Simulation summary

With r2SCAN, we obtain for TaZrC<sub>2</sub> in R-3m (using the HfZrC<sub>2</sub> cell parameters) an electronic DOS in a window of about ±0.2 eV centered on the Fermi energy of 0.235 states/eV per atom.

Calculations on MnTe in R-3m with PBEsol yield a net spin moment of 0.00 Bohr magnetons per atom.

With LDA, we obtain for W<sub>2</sub>Mo<sub>2</sub>Se<sub>3</sub>Te<sub>5</sub> in P3m1 (uniaxial [0001] strain of -1%) (remark: doubtful) an electron band mass of 0.46 m_e.

With HSE06@PBE, we obtain for ordered Ga<sub>0.5</sub>Al<sub>0.5</sub>N in P3m1 ((10-10)-plane biaxial strain: +1%) a calculated bandgap energy of 3.73 eV.